crystal & symmetry & case & functional & remark & result \\
\hline
Ni(111) slab, initially bare, with H surface coverage of 9.6 atoms per square nanometre & - & reaction H(g) → H(surface), surface unit cell of 0.62 nm² & RPBE//r2SCAN+rVV10 & r2SCAN+rVV10 missed its lab check; its electronic state is in doubt & ΔE$_r$ averaged over coverage from 0 to this value -2.68 eV \\
gaseous Zn(NEt2)2 & - & name: bis(diethylamido)zinc & ωB97X-D3(BJ) & - & distance from central Zn to ligand N 1.814 Å; angle subtended at Zn by two N atoms 180 ° \\
gaseous SbHF & - & name: fluorohydridoantimony & ωB97M-V without VV10//ωB97X-D3(BJ) & not checked against measurements & static isotropic electronic polarizability α$_{iso}$ 6.28 Å3 \\
decomposition of surface-bound SiCl$_3$ to surface-bound SiCl$_2$ and chlorine adatom on Ir(111) & - & - & r2SCAN+rVV10//rev-vdW-DF2 & not checked against measurements & reaction energy with each species adsorbed separately -0.62 eV \\
vacant N site near the boundary between Al$_2$O$_3$ and GaN(0001) & - & 6.1 Å into the GaN from interface 2, the N face, (000-1), of GaN against Al2O3, at a site bonded to 4 Ga, Fermi level at the VBM of GaN, against N2 molecules & HSE06 & one site in one model; not checked against measurements & E$_{form}$(q = +2) 0.52 eV; E$_{form}$(q = +1) 1.06 eV; E$_{form}$(q = 0) 4.10 eV; E$_{form}$(q = -1) 7.22 eV \\
gas-phase dissociative electron attachment e⁻ + BMeF2 → BMeF + F⁻ & - & - & ωB97M-V//ωB97X-D3(BJ) & not checked against measurements & 0 K thermochemical threshold energy 4.10 eV \\
B4C & Cm & P on C's site, on the 2a site with 6 B neighbours at a mean 1.74 Å & DD-RSH-CAM & a charge may not be stable; this method missed its lab check & (-/3-) CTL above the VBM 3.99 eV; (-/3-) CTL below the CBM 0.02 eV \\
gas-phase ion-pair formation e⁻ + Se(OEt)2 → Se(OEt)⁻ + OEt⁺ (rearranged) + e⁻ & - & - & ωB97M-V//ωB97X-D3(BJ) & not checked against measurements & 0 K thermochemical threshold energy 6.80 eV \\